Formula	Space group	Case	Theory	Result
Li2CuSn	Fm-3m	-	G0W0 from r2SCAN	G0W0 electron lifetime at 2 eV 10.3 fs; λ_IMFP of electrons at an energy of 2 eV (G0W0) 13.2 nm; λ_IMFP of electrons at an energy of 5 eV (G0W0) 2.7 nm; hot-hole lifetime at 2 eV (G0W0) 9.5 fs; G0W0 hole inelastic mean free path at 2 eV 4.6 nm
LaMg8Al4	I4/mmm, no. 139	-	G0W0 from r2SCAN	G0W0 electron lifetime at 2 eV 9.1 fs; λ_IMFP of electrons at an energy of 2 eV (G0W0) 1.5 nm; λ_IMFP of electrons at an energy of 5 eV (G0W0) 0.7 nm; hot-hole lifetime at 2 eV (G0W0) 6.3 fs; G0W0 hole inelastic mean free path at 2 eV 4.3 nm
Sc2BiTe	Pbcm, no. 57	-	G0W0 from r2SCAN	G0W0 electron lifetime at 2 eV 2.07 fs; λ_IMFP of electrons at an energy of 2 eV (G0W0) 0.4 nm; λ_IMFP of electrons at an energy of 5 eV (G0W0) 0.6 nm; hot-hole lifetime at 2 eV (G0W0) 8.0 fs; G0W0 hole inelastic mean free path at 2 eV 1.7 nm
Ca3Sn	Pm-3m	-	G0W0 from r2SCAN	G0W0 electron lifetime at 2 eV 8.4 fs; λ_IMFP of electrons at an energy of 2 eV (G0W0) 2.3 nm; λ_IMFP of electrons at an energy of 5 eV (G0W0) 0.38 nm; hot-hole lifetime at 2 eV (G0W0) 3.1 fs; G0W0 hole inelastic mean free path at 2 eV 1.3 nm
Sc3SiS2	Immm, no. 71	-	G0W0 from r2SCAN	G0W0 electron lifetime at 2 eV 4.6 fs; λ_IMFP of electrons at an energy of 2 eV (G0W0) 1.3 nm; λ_IMFP of electrons at an energy of 5 eV (G0W0) 0.5 nm; hot-hole lifetime at 2 eV (G0W0) 8.7 fs; G0W0 hole inelastic mean free path at 2 eV 2.34 nm
Zr3NiAs2	Pnma, no. 62	-	G0W0 from r2SCAN	G0W0 electron lifetime at 2 eV 6.8 fs; λ_IMFP of electrons at an energy of 2 eV (G0W0) 1.7 nm; λ_IMFP of electrons at an energy of 5 eV (G0W0) 0.4 nm; hot-hole lifetime at 2 eV (G0W0) 5.7 fs; G0W0 hole inelastic mean free path at 2 eV 0.6 nm
Zr4TaN4	I4/m	-	G0W0 from r2SCAN	G0W0 electron lifetime at 2 eV 8.4 fs; λ_IMFP of electrons at an energy of 2 eV (G0W0) 3.6 nm; λ_IMFP of electrons at an energy of 5 eV (G0W0) 0.6 nm; hot-hole lifetime at 2 eV (G0W0) 4.7 fs; G0W0 hole inelastic mean free path at 2 eV 2.4 nm
Ti4SiN2	Cmcm	-	G0W0 from r2SCAN	G0W0 electron lifetime at 2 eV 4.7 fs; λ_IMFP of electrons at an energy of 2 eV (G0W0) 0.8 nm; λ_IMFP of electrons at an energy of 5 eV (G0W0) 0.2 nm; hot-hole lifetime at 2 eV (G0W0) 4.7 fs; G0W0 hole inelastic mean free path at 2 eV 1.3 nm
ordered Hf0.75Zr0.25N	R-3m, no. 166	start: r²SCAN	G0W0 from r2SCAN	G0W0 electron lifetime at 2 eV 7.5 fs; λ_IMFP of electrons at an energy of 2 eV (G0W0) 6.9 nm; hot-hole lifetime at 2 eV (G0W0) 6.7 fs; G0W0 hole inelastic mean free path at 2 eV 6.7 nm; λ_IMFP of electrons at an energy of 5 eV (G0W0) 1.0 nm
Nb4AlC2	P6_3/mmc, no. 194	start: r²SCAN	G0W0 from r2SCAN	G0W0 electron lifetime at 2 eV 10.5 fs; λ_IMFP of electrons at an energy of 2 eV (G0W0) 4.2 nm; hot-hole lifetime at 2 eV (G0W0) 7.8 fs; G0W0 hole inelastic mean free path at 2 eV 1.8 nm; λ_IMFP of electrons at an energy of 5 eV (G0W0) 0.6 nm
Ba3ZnGa	Cmcm, no. 63	-	G0W0 from r2SCAN	G0W0 electron lifetime at 2 eV 3.5 fs; λ_IMFP of electrons at an energy of 2 eV (G0W0) 0.8 nm; λ_IMFP of electrons at an energy of 5 eV (G0W0) 0.4 nm; hot-hole lifetime at 2 eV (G0W0) 1.3 fs; G0W0 hole inelastic mean free path at 2 eV 0.4 nm
hexagonal RhB	-	-	G0W0 from r2SCAN	G0W0 electron lifetime at 2 eV 11.7 fs; λ_IMFP of electrons at an energy of 2 eV (G0W0) 10.1 nm; λ_IMFP of electrons at an energy of 5 eV (G0W0) 1.8 nm; hot-hole lifetime at 2 eV (G0W0) 19.5 fs; G0W0 hole inelastic mean free path at 2 eV 5.5 nm